Simulation summary

Within HSE, a nitrogen self-interstitial (N_i) in c-BN (charge 0, spin 1/2, about D2 symmetry, nucleus: B with 4 N at 1.44 to 1.60 Å, 1.44 Å from the atom with the most spin, mean of 4 alike) (remark: in a test radical the isotropic part was over 25% off the all-electron value) is found to have a smallest-magnitude principal value of the ¹¹B hyperfine tensor of 7.17 MHz, a ¹¹B principal hyperfine component A2 (intermediate in magnitude) of 7.59 MHz, a principal ¹¹B hyperfine coupling constant with the largest absolute value of 22.1 MHz and a part of the ¹¹B hyperfine constant a_iso due to core-electron spin polarization of -1.14 MHz.

Within HSE, substitutional boron on the germanium site (BGe) in alpha-quartz GeO2 (space group P3121, No. 152) (charge +1, spin 1, about C1 symmetry, nucleus: B with 4 O at 1.38 to 1.56 Å, part of the defect, 1.56 Å from the atom with the most spin) (remark: a lower, rearranged state exists; in a test radical the isotropic part was over 25% off the all-electron value) is found to have a smallest-magnitude principal value of the ¹¹B hyperfine tensor of -17.0 MHz, a ¹¹B principal hyperfine component A2 (intermediate in magnitude) of -18.8 MHz, a principal ¹¹B hyperfine coupling constant with the largest absolute value of -20.3 MHz and a part of the ¹¹B hyperfine constant a_iso due to core-electron spin polarization of 2.02 MHz.

A nitrogen self-interstitial paired with substitutional boron on the gallium site (N_i–B_Ga) in wurtzite GaN (space group P63mc, No. 186) (charge 0, spin 1/2, about Cs symmetry, nucleus: B with 4 N at 1.50 to 1.65 Å, part of the defect, 1.5 Å from the atom with the most spin) was studied in HSE (remark: in a test radical the isotropic part was over 25% off the all-electron value), where its smallest-magnitude principal value of the ¹¹B hyperfine tensor equals -13.6 MHz, its ¹¹B principal hyperfine component A2 (intermediate in magnitude) equals -20.8 MHz, its principal ¹¹B hyperfine coupling constant with the largest absolute value equals -22.4 MHz and its part of the ¹¹B hyperfine constant a_iso due to core-electron spin polarization equals 2.18 MHz.

Within HSE, platinum at a substitutional site paired with boron at a substitutional site (PtSi–BSi) in diamond cubic Si (space group Fd-3m, No. 227) (charge 0, spin 1/2, about C3v symmetry, nucleus: B with 3 Si at 2.06 to 2.07 Å and 1 Pt at 2.16 Å, part of the defect and with the most spin) (remark: in a test radical the isotropic part was over 25% off the all-electron value) is found to have a smallest-magnitude principal value of the ¹¹B hyperfine tensor of 7.51 MHz, a ¹¹B principal hyperfine component A2 (intermediate in magnitude) of 7.51 MHz, a principal ¹¹B hyperfine coupling constant with the largest absolute value of 57.0 MHz and a part of the ¹¹B hyperfine constant a_iso due to core-electron spin polarization of -23.1 MHz.

Within HSE, B on Si's site next to F on O's site in α-quartz SiO2 (space group P3221) (charge -1, spin 1/2, about C1 symmetry, nucleus: B with 3 O at 1.43 to 1.44 Å and 1 F at 1.48 Å, part of the defect, 3.45 Å from the atom with the most spin) (remark: this charge is never the stable one; in a test radical the isotropic part was over 25% off the all-electron value) is found to have a smallest-magnitude principal value of the ¹¹B hyperfine tensor of 3.17 MHz, a ¹¹B principal hyperfine component A2 (intermediate in magnitude) of 3.67 MHz, a principal ¹¹B hyperfine coupling constant with the largest absolute value of 7.86 MHz and a part of the ¹¹B hyperfine constant a_iso due to core-electron spin polarization of -0.68 MHz.

Within HSE, B on C's site next to B on C's site in 4H-SiC (space group P63mc) (4H polytype, charge -1, spin 1/2, on the quasi-cubic site of C and the quasi-cubic site of C, about Cs symmetry, nucleus: B with 4 Si at 1.92 to 1.96 Å, part of the defect and with the most spin, mean of 2 alike) (remark: in a test radical the isotropic part was over 25% off the all-electron value) is found to have a smallest-magnitude principal value of the ¹¹B hyperfine tensor of 4.48 MHz, a ¹¹B principal hyperfine component A2 (intermediate in magnitude) of 5.34 MHz, a principal ¹¹B hyperfine coupling constant with the largest absolute value of 55.5 MHz and a part of the ¹¹B hyperfine constant a_iso due to core-electron spin polarization of -22.0 MHz.

Within HSE, a missing aluminum atom paired with substitutional boron on the aluminum site (VAl–BAl) in w-AlN (charge -2, spin 1/2, about C1 symmetry, nucleus: B with 4 N at 1.59 to 1.68 Å, part of the defect, 1.59 Å from the atom with the most spin) (remark: in a test radical the isotropic part was over 25% off the all-electron value) is found to have a smallest-magnitude principal value of the ¹¹B hyperfine tensor of -17.8 MHz, a ¹¹B principal hyperfine component A2 (intermediate in magnitude) of -25.7 MHz, a principal ¹¹B hyperfine coupling constant with the largest absolute value of -26.6 MHz and a part of the ¹¹B hyperfine constant a_iso due to core-electron spin polarization of 2.32 MHz.